{"compound": "RhAl", "space_group": "Pm-3m", "system": "brittle cleavage parallel to the (110) crystallographic plane, cut between atomic planes 2.10 Å apart, with Rh and Al outermost on both sides", "method": "PBEsol on rescaled r2SCAN geometries", "remark": "not checked against measurements", "ideal work of separation to form two surfaces relaxed with (1×1) periodicity [J/m2]": 4.10, "sum of the unrelaxed surface energies of the two cleavage faces (γ_1 + γ_2) [J/m2]": 4.37, "rigid-block cohesive strength estimated at the separation of maximum traction in r2SCAN [GPa]": 30.3}